| Formula | Space group | System | Method | Relative volume change [%] |
|---|---|---|---|---|
| Hf₅Ge₃ | P6₃/mcm | under 8 GPa pressure | r2SCAN | -4.927 |
| Ti₂Ag₃ | I4/mmm | under 5 GPa pressure | r2SCAN | -3.812 |
| CO₂ | Pnma | under 3 GPa pressure | HSE06+D3 | -19.45 |
| SrAu₂Ga₂ | P4/nmm | under 3 GPa pressure | r2SCAN | -3.473 |
| CH₇Ga₃O | P1̄ | under 1.5 GPa pressure | rVV10 | -12.62 |
| C₁₅H₁₀O₂ | P1̄ | under 2 GPa pressure | r2SCAN+D3(BJ) | -9.949 |
| ordered K₀.₅Li₀.₅Sn₂Cl₅ | I422 | under 4.5 GPa pressure | r2SCAN | -15.25 |
| LaMnSbO₆ | P312 | under 3 GPa pressure | PBEsol | -1.948 |
| ordered Mo₀.₅W₀.₅N | P6̄m2 | under 5 GPa pressure | r2SCAN | -1.281 |
| ordered SnReSe₂.₅Te₁.₅ | P3m1 | under 2 GPa pressure | r2SCAN+rVV10 | -4.554 |
| LaZn3Al | I4mm | at 2 GPa | r2SCAN | -2.512 |
| Sc₈Fe₃RuPd₄ | I4/mmm | under 6 GPa pressure | r2SCAN | -4.194 |
| ZnGa₂SiO₆ | P6̄m2 | under 8 GPa pressure | r2SCAN+D3(BJ) | -5.426 |
| NaNdO₂ | R3̄m | under 9 GPa pressure | PBEsol | -9.718 |
| TiSe₂ | P6₃mc | under 3 GPa pressure | r2SCAN+D3(BJ) | -6.765 |
| YLuN₂ | P3̄m1 | under 4 GPa pressure | r2SCAN | -2.136 |